Q: What does r2SCAN+rVV10 give for the reaction O-Sn(NMe2)3* + NH3 → O-Sn(NH2)(NMe2)2* + HNMe2 (co-reactant's ligand exchange; following O-H* + Sn(NMe2)4 → O-Sn(NMe2)3* + HNMe2; the grafted Sn is bonded to one O of the surface) on α-cristobalite SiO2(101) surface with a single-silanol density of 4.9 nm⁻² (surface cell area 1.63 nm²)?
A: The d(Sn–N) at the TS (bond formed) is 2.32 Å, the d(H–O) at the TS (bond formed) is 1.81 Å, the d(H–N) at the TS (bond formed) is 1.35 Å, the d(N–H) at the TS (bond cleaved) is 1.03 Å, the d(O–H) at the TS (bond cleaved) is 1.17 Å and the d(Sn–N) at the TS (bond cleaved) is 2.16 Å.